At the WC level, a sheet of ZrSeTe (P3m1) (5 layers) (remark: doubtful) shows a vacuum work function of 5.06 eV. At the DFT (PBE) level, the (0001) surface of rhombohedral Sb (R-3m) (7.4 Å film) shows a vacuum work function of 4.38 eV. Experiment gives Sb (R-3m) a work function of 4.55 eV (polycrystal, preferred literature value).